Computed values

| formula | space group | theory | remark | ΔHf [eV per atom] |
|---|---|---|---|---|
| Ti2Mn2Pd2AlGe | P-4m2 | PET-OMat-S (machine-learned potential) | - | -0.44 |
| Pb4ZnTe5 | C2/m | DFT (LDA) | doubtful: it includes the strain energy of another functional's geometry | -0.28 |